First-principles data

[r²SCAN] Ba3Ni2Zn4 (space group C2/m): stiffness matrix element C46 = -1.5 GPa